First-principles data

organosilicate glass (SiCOH) with one methyl group to each Si (modelled as Si22C22O33H66), reaction Si-O + HCl → Si-Cl + H-O of one molecule with one Si-O bond, at one 1.61 Å bond picked as typical, with the attacked Si bonded to 3 O and 1 C, and the leaving O to 2 Si at an angle of 149° to the bond by r2SCAN on r2SCAN+rVV10 geometries (remark: not checked against measurements; the glass is a bond-switching model) -> relative energy ΔE of the reactant complex (free gas + empty glass = 0) -0.28 eV
a free-standing (-111) film of 5 cation layers cut from monoclinic (P21/c) Hf0.5Zr0.5O2, Hf and Zr in alternate planes, at -3% biaxial strain, bare by r2SCAN+rVV10 (remark: not checked against measurements) -> average cation Bader charge in cation layer 1 (counted from the surface with the higher vacuum level) 2.62 e, average cation Bader charge in cation layer 2 (counted from the surface with the higher vacuum level) 2.65 e, average cation Bader charge in cation layer 3 (counted from the surface with the higher vacuum level) 2.65 e, average cation Bader charge in cation layer 4 (counted from the surface with the higher vacuum level) 2.65 e, average cation Bader charge in cation layer 5 (counted from the surface with the higher vacuum level) 2.62 e
gas-phase reaction between PtCl₂(CO)₂ and SiF₂ yielding the insertion product Pt(SiClF₂)Cl(CO)₂ by transition-state theory with Eckart tunneling on PW6B95-D3(BJ)//ωB97X-D3(BJ) (remark: the same calculation in ωB97M-V missed its lab check on rates; a lower saddle may exist; overstated, as the saddle lies below the reactants; may be far slower at low pressure) -> log10 k at 100 °C (high-pressure limit, k in cm³ molecule⁻¹ s⁻¹) -13.1, log10 k at 200 °C (high-pressure limit, k in cm³ molecule⁻¹ s⁻¹) -13.4, log10 k at 300 °C (high-pressure limit, k in cm³ molecule⁻¹ s⁻¹) -13.6, log10 k at 400 °C (high-pressure limit, k in cm³ molecule⁻¹ s⁻¹) -13.7
amorphous HfO₂ bearing 6.7 OH groups per square nanometer, C atom (bonded to 2 H, C and S) of intact adsorbed EtSH, surface coverage 0.84 nm⁻² by HSE06 ΔSCF on r2SCAN+rVV10 geometries (remark: its lab check passed, but had no case like this; one small patch, and a learned potential made the glass) -> binding energy E_b of the carbon 1s level with respect to the vacuum level of the surface without adsorbates (calibrated to one measured line) 290.47 eV
α-AlF₃(112̄0), ligand transfer F* + TiCl4 → Cl* + TiFCl3, which hands Cl to a top Al atom (originally bonded to 5 F), 1.39 nm^2 surface supercell by HSE06-D3(BJ)//r2SCAN+rVV10 (remark: not checked against measurements; a ligand has nearly transferred in the adsorbed state) -> energy of adsorption before the reaction step (negative if bound) -1.48 eV
gas-phase reaction between HfF₄ and SiH₂ yielding the insertion product Hf(SiH₂F)F₃ by CCSD(T)//ωB97X-D3(BJ) (remark: the same calculation in ωB97M-V missed its lab check on activation energies; its basis overbinds saddles with such heavy atoms, so the barrier is probably too low) -> singlet TS enthalpy at 298 K with respect to the isolated reactants (step 2 of 2) -100.6 kJ mol⁻¹
gaseous RuH4⁺, doublet, rearranged, cation of: ruthenium tetrahydride by ωB97X-D3(BJ) -> zero-point vibrational energy 0.822 eV, harmonic wavenumber of the lowest-frequency vibration 385 cm⁻¹, harmonic wavenumber of the highest-frequency mode 2657 cm⁻¹
system of two uncharged Cd atoms in free space, lowest state found, impact parameter b = 0, vs. E_cm by scalar-relativistic LDA (remark: not checked against measurements) -> closest-approach distance at 1 eV 2.270 angstrom, closest-approach distance at 3 eV 2.048 angstrom, closest-approach distance at 10 eV 1.773 angstrom, closest-approach distance at 30 eV 1.515 angstrom, closest-approach distance at 100 eV 1.230 angstrom, closest-approach distance at 300 eV 0.967 angstrom
HfCl4 adsorbed on 4H-SiC(0001), with one H on each top Si atom, coverage 1.02 per nm², intact by r2SCAN+rVV10 (remark: not checked against measurements) -> adsorption energy, defined as E(adsorbate/surface) − E(surface) − E(free adsorbate) -0.32 eV
am-InGaZnO₄, Zn atom (bonded to 4 O; 2.63 Å from the defect) at interstitial H (charge -1; as a hydroxyl; nearest metals In at 2.6 Å, Zn at 2.6 Å, Ga at 2.7 Å, In at 2.7 Å and In at 2.7 Å) by r2SCAN (remark: not checked against measurements; a learned potential made the glass; metals trap two of the electrons, and in HSE06 such forms are almost never as stable as charge +1; without the cell's charged background, about 0.2 eV higher per unit of positive charge; with the core hole its sign may differ) -> initial-state contribution to the Zn 1s binding energy shift from the average over Zn atoms in the defect-free film 0.43 eV, initial-state ΔBE(Zn 1s) vs. the same atom without the defect 0.21 eV
wurtzite AlN with Ca on 16.7% of the cation sites and Si on 16.7% of the cation sites, (0001) film at -3% biaxial strain, one quasi-random Al32Ca8Si8N48 cell, single domain by PBEsol (remark: not checked against measurements; functionals disagree widely) -> e33 piezoelectric coefficient 0.63 C/m²
the gas-phase abstraction AlH(CH3)2 + H → Al(CH3)2 + H2 by CCSD(T)//ωB97X-D3(BJ) (remark: the same calculation in ωB97M-V missed its lab check on activation energies) -> doublet TS enthalpy relative to isolated reactants (T = 298 K) -36.3 kJ mol⁻¹
RP-structured Sr₂TiO₄, (001) film clamped to the lattice of SrMoO3, space group Fmm2 by r2SCAN+rVV10 (remark: not checked against measurements) -> effective CN of Ti atoms 6, Δr_max(Ti) from the ideal site 0.04 angstrom, Δr_max(O) from the ideal site 0.04 angstrom
the gas-phase dissociative electron attachment e⁻ + [AlMe2Cl]2 → AlMe2Cl⁻ + AlMe2Cl by PBE0-D3(BJ)//ωB97X-D3(BJ) (remark: not checked against measurements) -> 0 K thermochemical limit for the reaction 0.95 eV
RuCl on the CH₃-modified RuAl(100) slab (aluminum termination, initial CH₃ surface density 5.6 per nm²), cell cross-section 1.07 nm^2 by rev-vdW-DF2 (remark: this method missed its lab check on clean surfaces) -> formation energy, ΔE_form, using solid Ru, HCl gas and H₂ gas as references -0.03 eV, adsorption energy penalty vs. the clean surface (positive = weaker binding) 0.43 eV
InP (F-43m) with C replacing 3.7% of the In atoms (7.3×10²⁰ cm⁻³), periodic array of neutral dopants, at the undoped r2SCAN+rVV10 lattice, site symmetry 3m, no spin-orbit coupling by TASK on r2SCAN geometries (remark: not checked against measurements; another form is close in energy, and other methods may prefer it) -> computed mean energy of the lowest majority-spin impurity band in the gap (above the valence band edge) 0.38 eV, computed bottom of the lowest majority-spin impurity band in the gap (above the valence band edge) 0.24 eV, computed top of the lowest majority-spin impurity band in the gap (above the valence band edge) 0.47 eV, occupation of the lowest in-gap majority-spin impurity band 100 %, share on C of the lowest majority-spin impurity band in the gap 27 %, share on C's neighbors of the lowest majority-spin impurity band in the gap 23 %